{"compound": "the reaction HCOOH* → HCOO* + H* on Ru(0001) precovered with 0.6 cymene per nm²", "system": "1.59 nm² cell, cymene: p-cymene", "method": "optB88-vdW//rev-vdW-DF2", "remark": "the same calculation in rev-vdW-DF2 missed its lab check on clean surfaces' barriers; any barrier to entering the layer is left out", "apparent activation barrier, referenced to the gas-phase reactant [eV]": -0.58}
{"compound": "a-HfO2 with 6.7 surface OH sites per nm²", "system": "band of the bend of OH bonded to Hf and Mo (mixed with the bend of OH bonded to two Hf; one mode per cell) at the reacting site after the step O-H* + MoO2Cl2 → O-MoO2Cl* + HCl, 1.2 nm² surface cell", "method": "r2SCAN+rVV10", "remark": "one small patch, and a learned potential made the glass; the product may have lower forms", "relative weight of the specified vibration in the band [%]": 58}
{"compound": "zinc-blende AlAs", "space_group": "F-43m", "system": "interstitial P", "method": "DD-RSH-CAM", "remark": "a lower state may be missing; the guest may have taken a host atom's site; a charge may not be stable; this method missed its lab check", "ε(+3/+1) − Ev [eV]": 0.16, "Ec − ε(+3/+1) [eV]": 2.08}
{"compound": "hydroxylated α-cristobalite SiO2(101) with 4.9 single silanols per nm²", "system": "reaction O-SiHCl2* + O3 → O-SiCl2(OOOH)* (oxidant's insertion; following O-H* + SiHCl3 → O-SiHCl2* + HCl; the grafted Si is bonded to one O of the surface), 1.63 nm² supercell", "method": "transition-state theory on HSE06-D3(BJ)//r2SCAN+rVV10", "remark": "not checked against measurements; one determinant describes ozone poorly", "log k (base 10, s⁻¹) referenced to the adsorbed state, T = 300 °C": 7.9}
{"compound": "GaSb:Be (F-43m, N_Be = 2.7×10²⁰ cm⁻³, 1.56% of Ga sites)", "system": "periodic neutral dopants, pristine r2SCAN+rVV10 cell", "method": "r2SCAN", "remark": "not checked against measurements", "(E_VBM − EF)_SOC − (E_VBM − EF)_noSOC for the rigid-band pristine host with the same number of holes [eV]": 0.139}
{"compound": "platinum at the Σ5 (210)[001] symmetric tilt grain boundary in fcc iridium", "system": "Γ = 1/0.83 atoms/nm²", "method": "PBEsol", "remark": "the same calculation in r2SCAN missed its lab check", "lowest segregation energy, referenced to a substitutional site in bulk Ir (negative values favour segregation) [eV]": -0.47}
{"compound": "loss of one I atom from adsorbed CH3CH2I to the Rh(111) surface, leaving C2H5* and I*, at a CO precoverage of 9.9 per nm²", "system": "supercell area of 1.01 nm²", "method": "harmonic transition-state theory on optB88-vdW//rev-vdW-DF2", "remark": "the same calculation in rev-vdW-DF2 missed its lab check on clean surfaces' barriers; any barrier to entering the layer is left out", "log10 of the reactive uptake coefficient at 300 °C, excluding site blocking by the layer": -4.6}
{"compound": "m-zirconium oxide", "system": "substitutional Se on the O site, at the O site with 4 Zr neighbors (average distance 2.21 Å), spin moment 0 μB in the +6 charge state and 1 μB in the +5 charge state, with the +6 charge state in a metastable structure", "method": "DD-r2SCAN", "remark": "it has rearranged away from the named sites; one charge is never the lowest (negative U); an unsure charge correction; such values missed their lab check", "vertical emission energy for radiative electron capture at charge state +6 [eV]": 1.65}
{"compound": "aqueous cleavage of the Si-O bond of SiH(CH3)2-OSiH3 (a cluster model of a silylated oxide or low-k film) by acid hydrolysis with H3O⁺", "system": "associative attack at 1 molar etchant, with 3 more water molecules included explicitly", "method": "ωB97M-V/SMD//B3LYP-D4", "remark": "this method missed its lab check; probably too high, as the hydronium must stay beside the bond", "Gibbs free energy barrier at 25 °C (largest rise from the reactants or any preceding minimum) [kJ mol⁻¹]": 84.1, "log10 of the reaction rate per bond in 1/s from the Eyring equation at 25 °C with 1 M etchant": -1.9, "log10 of the bimolecular Eyring rate constant per bond (L mol⁻¹ s⁻¹, 25 °C, dilute limit)": -1.9}
{"compound": "reaction AlCl* → Al* + Cl* on Al-terminated D023-ZrAl3(110)", "method": "r2SCAN+rVV10//rev-vdW-DF2", "remark": "this method puts whole depositions too far uphill", "reaction energy at infinite separation of the adsorbed species [eV]": -0.29}
{"compound": "Si(100)-2×1 fully terminated by H–Si–Si–H dimers", "system": "reaction Si-H* + In(acac)3 → Si-In(acac)2* + Hacac (ligand exchange on a hydrogen-ended surface), cell area 1.18 nm²", "method": "r2SCAN+rVV10", "μ_after − μ_before for the surface in this step (per cell, outward component, without any gaseous product) [e Å]": 0.44}
{"compound": "amorphous In-Ga-O with In:Ga = 1:5", "system": "Ga atom (bonded to 4 O; 3.65 Å from the defect) at an O vacancy holding one H (charge -1; as H on metal; the missing O was bonded to 1 In and 2 Ga; nearest metals Ga at 1.6 Å, Ga at 2.0 Å, In at 2.2 Å, Ga at 3.3 Å and Ga at 3.3 Å)", "method": "LAK on r2SCAN geometries", "remark": "such values missed their lab check; a learned potential made the glass; metals trap two of the electrons, and in HSE06 such forms are almost never as stable as charge +1", "nuclear quadrupole coupling constant C_Q of ⁷¹Ga [MHz]": 7.9}
{"compound": "Ge(100)-(2×1):H,OH with one of each on every dimer and all OH along the same edge of the row", "system": "surface Ge atom (bonded to 3 Ge, and to Cl of the adsorbate; 1.7 Å below the adsorbate-free surface's top heavy atom) beside reacted ZrCl4 (split into Cl3HOZr (with OH from the slab, on O) and Cl (on Ge)), coverage = 0.78/nm2", "method": "r2SCAN+rVV10", "remark": "other products may be lower", "Ge-Ge bond length (min) [Å]": 2.44, "length of the longest germanium–germanium bond [Å]": 2.50, "Ge(surface)-Cl(adsorbate) bond distance [Å]": 2.21}
{"compound": "zinc-blende CdTe", "space_group": "F-43m", "system": "Ge on Cd's site, net spin 0 μB at charge +2 and 1 μB at charge +1", "method": "DD-r2SCAN", "remark": "from an extrapolated curve; such barriers missed their lab check, and real ones can be far lower", "classical activation energy for electron capture at charge +2, from the CC diagram [eV]": 0.46}
{"compound": "NH2/NH-terminated β-Si3N4(0001) (6.0 and 6.0 nm⁻², respectively)", "system": "etch step (*N)2(*NH)Si(NH2) + HF(g) + NH3(g) → (*N)(*NH)SiF(NH2) + *NH + NH3(g) (HF breaking the Si-N back bond (to *N), with NH3 as the proton's relay), 1.50 nm² supercell", "method": "HSE06-D3(BJ)//r2SCAN+rVV10", "remark": "not checked against measurements", "E_rxn, isolated reactants to isolated products [eV]": 0.71, "reaction energy from the separated reactants to the separated products, at the best site found [eV]": -0.21, "reaction energy with products still adsorbed, relative to the separated reactants [eV]": 0.41}
{"compound": "w-AlN(0001) capacitor (Pt(111) electrodes, shorted, V = 0)", "system": "8 cation planes thick, fcc Pt strained to fit the film, abrupt single-domain model, with 1/3 N removed for each outermost cation at its top interface", "method": "PBEsol on r2SCAN+rVV10 geometries", "remark": "not checked against measurements; an electrode reconstructed; such voltages were far off in lab checks, mostly with the wrong sign", "built-in potential at zero displacement field (top minus bottom electron barrier) [V]": -1.19}
{"compound": "ZB gallium(III) arsenide", "system": "pair made of substitutional S on the As site and substitutional Mg on the Ga site, charge 0, C3v symmetry, local vibrational mode: the highest of 2, shared by the defect's Mg and S", "method": "r2SCAN", "harmonic vibrational wavenumber [cm⁻¹]": 331, "harmonic frequency calculated in the 64-atom host supercell with one k-point [cm⁻¹]": 330, "ω_harm (³²S → ³⁴S at the defect S atom) [cm⁻¹]": 328, "harmonic vibrational wavenumber after ²⁴Mg → ²⁶Mg substitution of the defect Mg atom [cm⁻¹]": 324}
{"compound": "fluorine interstitial (F_i) in amorphous Ga2O3", "method": "HISS", "remark": "a learned potential made the glass; not checked against measurements; a lower hop is often missed; one hop doesn't show how mobile it is", "spread (standard deviation) across sites of the lowest one-hop diffusion barrier of F, charge -1 [eV]": 0.47}
{"compound": "amorphous In-Ga-Zn oxide (In:Ga:Zn = 2:1:1)", "system": "O atom (bonded to 1 In, 1 Ga and 1 Zn; to 1 In, 1 Ga and 2 Zn without the defect; 2.72 Å from the defect) at interstitial H (charge +1; as a hydroxyl; nearest metals Zn at 2.5 Å, In at 2.5 Å, Ga at 2.7 Å, In at 2.7 Å and In at 2.9 Å)", "method": "LAK on r2SCAN geometries", "remark": "such values missed their lab check; a learned potential made the glass; includes a lasting rearrangement of the glass", "NQCC C_Q for ¹⁷O [MHz]": 5.40}
{"compound": "disilicon dinitride oxide (Si2N2O)", "system": "N recoil, sinoite structure, axes c < b < a, PKA bonded to 3 Si, 200-atom supercell, 0 K, recoil about 3° off [001] and 63° from the nearest bond direction, impact parameter 0.2 Å to the N atom 4.8 Å ahead, single trajectory at 61.6 eV PKA energy", "method": "r2SCAN molecular dynamics", "potential energy relative to the perfect crystal at 25.85 fs [eV]": 26.94, "potential energy relative to the perfect crystal at 39.23 fs [eV]": 36.99, "potential energy relative to the perfect crystal at 57.89 fs [eV]": 44.59, "potential energy relative to the perfect crystal at 87.37 fs [eV]": 43.95, "potential energy relative to the perfect crystal at 129.7 fs [eV]": 40.62, "potential energy relative to the perfect crystal at 195.41 fs [eV]": 36.90}
{"compound": "α-aluminium oxide", "space_group": "No. 167", "system": "pair made of the O self-interstitial and substitutional La on the Al site, charge +1, spin 1/2, about C1 symmetry, nucleus: O with 3 Al at 1.81 to 1.93 Å and 1 La at 2.16 Å, 2.4 Å from the atom with the most spin", "method": "r2SCAN on HSE06 geometries", "¹⁷O NQCC [MHz]": 3.13, "atomic spin population (Voronoi partitioning) [electrons]": 0.027}
{"compound": "H2 adsorbed on Al-terminated NiAl(100)", "method": "rev-vdW-DF2", "vibrational zero-point energy change accompanying adsorption [eV]": 0.02, "Bader charge on the adsorbate (net) [e]": -0.02, "adsorbate-induced work function change, one adsorbate per 1.0 nm² [eV]": -0.01, "harmonic ν_max of the adsorbate [cm⁻¹]": 4274}
{"compound": "cluster of 2 Rh atoms on the bare RuAl(110) surface", "system": "most stable configuration found, no reaction with the surface", "method": "r2SCAN+rVV10", "remark": "this method missed its lab check; the program warned about an electronic state; the slab's magnetism may be an artefact", "cluster binding energy per atom vs. separated adatoms on the surface (positive = bound) [eV]": 0.09, "energy to remove one atom from the cluster as an isolated adatom [eV]": 0.17}
{"compound": "pristine Ta(110)", "system": "O atom (in C5MoO5; bonded to C, and to 3 Ta of the surface; one of 3 alike) of the adsorbed product of the step Mo(CO)6 → Mo(CO)5* + CO*, coverage = 0.81/nm2", "method": "r2SCAN on r2SCAN+rVV10 geometries", "remark": "the product may have lower forms", "ground-state q_Bader(O) [e]": -1.21, "q_Bader(O) with the core hole (hole charge included) [e]": -0.78, "Bader electron gain ΔN of the adsorbate in response to core ionization (overestimates the transferred charge)": 0.74, "range of initial-state O 1s core-level shifts among like atoms (max − min) [eV]": 0.08}